* PbAg8 (No. 139): r²SCAN density ρ 10.69 g cm⁻³, average of the 12 shortest interatomic distances from the Pb site 3.029 Å
* NiMgGe2 (No. 63): r²SCAN density ρ 5.775 g cm⁻³, nearest-neighbor distance averaged over all atoms 2.463 Å, a-axis lattice constant 3.834 Å, lattice constant b 18.20 Å, c lattice constant 3.763 Å, average of the 15 shortest interatomic distances from the Mg site 3.100 Å
* low-temperature monoclinic BaBiO3 (P21/c): PBEsol density ρ 7.989 g cm⁻³, nearest-neighbor distance averaged over all atoms 2.260 Å, a-axis lattice constant 6.162 Å, lattice constant b 6.144 Å, c lattice constant 10.60 Å, β angle of the conventional unit cell 125.2 deg [experiment: BaBiO3 (orthorhombic): density = 7.88 g/cm³]
* Al4Pd3AgBa2 (No. 115): r²SCAN density ρ 6.114 g cm⁻³, nearest-neighbor distance averaged over all atoms 2.775 Å, a-axis lattice constant 4.529 Å, c lattice constant 10.72 Å, average of the 18 shortest interatomic distances from the Ba site 3.554 Å
* Sn4MgN5 (No. 71): r²SCAN density ρ 7.126 g cm⁻³, nearest-neighbor distance averaged over all atoms 2.261 Å, a-axis lattice constant 3.296 Å, lattice constant b 4.653 Å, c lattice constant 17.30 Å, average of the 6 shortest interatomic distances from the Sn site 2.374 Å
* Mn2Pb (P-62m): PBEsol density ρ 10.24 g cm⁻³, nearest-neighbor distance averaged over all atoms 2.707 Å, a-axis lattice constant 7.455 Å, c lattice constant 3.203 Å, average of the 9 shortest interatomic distances from the Pb site 2.763 Å
* Zr3S2Se2Te2 (No. 156): r2SCAN+D3(BJ) density ρ 5.267 g cm⁻³, nearest-neighbor distance averaged over all atoms 2.679 Å, a-axis lattice constant 3.804 Å, average distance from the Zr site to its first coordination shell 2.681 Å
* SnOsVLi (No. 216): PBEsol density ρ 10.45 g cm⁻³, nearest-neighbor distance averaged over all atoms 2.665 Å, a-axis lattice constant 6.154 Å, average of the 8 shortest interatomic distances from the V site 2.665 Å
* Ag2Ta (No. 71): r²SCAN density ρ 12.87 g cm⁻³, nearest-neighbor distance averaged over all atoms 2.760 Å, a-axis lattice constant 2.760 Å, lattice constant b 4.378 Å, c lattice constant 8.473 Å, average of the 12 shortest interatomic distances from the Ag site 2.896 Å
* SnCaI4 (No. 12): rev-vdW-DF2 density ρ 4.551 g cm⁻³, nearest-neighbor distance averaged over all atoms 3.145 Å, a-axis lattice constant 15.89 Å, lattice constant b 4.475 Å, c lattice constant 7.832 Å, β angle of the conventional unit cell 119.2 deg
* HfMg2PO6 (No. 146): r²SCAN density ρ 5.156 g cm⁻³, nearest-neighbor distance averaged over all atoms 1.804 Å, a-axis lattice constant 5.159 Å, c lattice constant 14.84 Å, average of the 6 shortest interatomic distances from the P site 2.116 Å
* Tl5Ag (No. 140): PBEsol density ρ 11.42 g cm⁻³, nearest-neighbor distance averaged over all atoms 3.074 Å, a-axis lattice constant 7.355 Å, c lattice constant 12.15 Å, average distance from the Tl site to its first coordination shell 3.278 Å
* HfSnS4 (P-3m1): r2SCAN+D3(BJ) density ρ 5.187 g cm⁻³, nearest-neighbor distance averaged over all atoms 2.555 Å, a-axis lattice constant 3.646 Å, c lattice constant 47.33 Å, average of the 6 shortest interatomic distances from the Sn site 2.565 Å
* PbO (No. 129): r2SCAN+rVV10 density ρ 10.05 g cm⁻³, nearest-neighbor distance averaged over all atoms 2.223 Å, a-axis lattice constant 3.483 Å, c lattice constant 6.079 Å, average of the 4 shortest interatomic distances from the Pb site 2.451 Å [experiment: density = 9.35 g/cm³ (red, tetragonal (litharge), 303 K, X-ray), a = 3.976, c = 5.025 Å (tetragonal)]
* W3Cr3Ge2 (No. 155): r²SCAN density ρ 13.03 g cm⁻³, nearest-neighbor distance averaged over all atoms 2.441 Å, a-axis lattice constant 6.758 Å, c lattice constant 8.246 Å, average of the 14 shortest interatomic distances from the W site 2.777 Å
* GaSCl (No. 156): HSE06+D3 density ρ 3.150 g cm⁻³, nearest-neighbor distance averaged over all atoms 2.186 Å, a-axis lattice constant 3.643 Å, c lattice constant 6.296 Å, minimum distance from Ga to any other atom 2.118 Å
* scheelite-type LuAsO4: HSE06 density ρ 7.665 g cm⁻³, nearest-neighbor distance averaged over all atoms 1.800 Å, a-axis lattice constant 4.955 Å, c lattice constant 11.08 Å, average of the 4 shortest interatomic distances from the As site 1.701 Å
* VGe2 (No. 70): r²SCAN density ρ 6.915 g cm⁻³, nearest-neighbor distance averaged over all atoms 2.564 Å, a-axis lattice constant 5.055 Å, lattice constant b 8.795 Å, c lattice constant 16.95 Å, average of the 15 shortest interatomic distances from the Ge site 2.997 Å
* Al3In3N4As2 (No. 156): r²SCAN density ρ 5.257 g cm⁻³, nearest-neighbor distance averaged over all atoms 2.106 Å, a-axis lattice constant 3.314 Å, c lattice constant 20.97 Å, average of the 4 shortest interatomic distances from the N site 2.075 Å
* In12Cu2LaSr (No. 139): r²SCAN density ρ 7.056 g cm⁻³, nearest-neighbor distance averaged over all atoms 2.884 Å, a-axis lattice constant 6.770 Å, c lattice constant 17.78 Å, average of the 5 shortest interatomic distances from the In site 2.862 Å
* Ti2Sn3Se7Te3 (No. 156): r2SCAN+rVV10 density ρ 5.775 g cm⁻³, nearest-neighbor distance averaged over all atoms 2.704 Å, a-axis lattice constant 3.802 Å, average of the 6 shortest interatomic distances from the Sn site 2.773 Å
* Pt2NiSn (P4/mmm): PBEsol density ρ 15.76 g cm⁻³, nearest-neighbor distance averaged over all atoms 2.763 Å, a-axis lattice constant 3.917 Å, c lattice constant 3.899 Å, average of the 12 shortest interatomic distances from the Pt site 2.766 Å
* Co2Cu4AgPt (Pmm2): PBEsol density ρ 11.33 g cm⁻³, nearest-neighbor distance averaged over all atoms 2.515 Å, a-axis lattice constant 2.630 Å, lattice constant b 3.592 Å, c lattice constant 10.47 Å, average of the 12 shortest interatomic distances from the Pt site 2.593 Å
* Hg2CdMg2Te5 (No. 22): HSE06 density ρ 5.745 g cm⁻³, nearest-neighbor distance averaged over all atoms 2.815 Å
* La2MgN (No. 194): r²SCAN density ρ 4.961 g cm⁻³, nearest-neighbor distance averaged over all atoms 2.821 Å, a-axis lattice constant 3.652 Å, c lattice constant 18.32 Å, average of the 3 shortest interatomic distances from the La site 2.544 Å
* CuCr2S4 (P2/m): PBEsol density ρ 4.484 g cm⁻³, nearest-neighbor distance averaged over all atoms 2.355 Å, a-axis lattice constant 5.528 Å, lattice constant b 3.410 Å, c lattice constant 5.813 Å, β angle of the conventional unit cell 91.79 deg
* Hg3Cd3Se5Te (No. 12): r²SCAN density ρ 8.308 g cm⁻³, nearest-neighbor distance averaged over all atoms 2.802 Å, a-axis lattice constant 12.87 Å, lattice constant b 5.840 Å, c lattice constant 8.158 Å, β angle of the conventional unit cell 107.7 deg
* AuGa2InP4 (No. 111): r²SCAN density ρ 5.506 g cm⁻³, nearest-neighbor distance averaged over all atoms 2.389 Å, a-axis lattice constant 5.431 Å, c lattice constant 5.882 Å, average of the 4 shortest interatomic distances from the Au site 2.421 Å
* TiTaSnS6 (Cm): r2SCAN+rVV10 density ρ 4.764 g cm⁻³, nearest-neighbor distance averaged over all atoms 2.453 Å, a-axis lattice constant 18.58 Å, lattice constant b 3.484 Å, c lattice constant 5.816 Å, β angle of the conventional unit cell 90.34 deg
* ScOI (No. 59): r2SCAN+D3(BJ) density ρ 4.507 g cm⁻³, nearest-neighbor distance averaged over all atoms 2.352 Å, a-axis lattice constant 3.705 Å, lattice constant b 3.978 Å, c lattice constant 9.393 Å, average of the 2 shortest interatomic distances from the I site 2.875 Å
* AgRu7 (No. 42): PBEsol density ρ 12.36 g cm⁻³, nearest-neighbor distance averaged over all atoms 2.617 Å, a-axis lattice constant 5.400 Å, lattice constant b 8.621 Å, c lattice constant 9.409 Å, average of the 12 shortest interatomic distances from the Ru site 2.684 Å
* MnCo8Pt2Pd (Amm2): r²SCAN density ρ 11.43 g cm⁻³, nearest-neighbor distance averaged over all atoms 2.522 Å, a-axis lattice constant 3.712 Å, lattice constant b 5.155 Å, c lattice constant 15.54 Å, average of the 12 shortest interatomic distances from the Co site 2.592 Å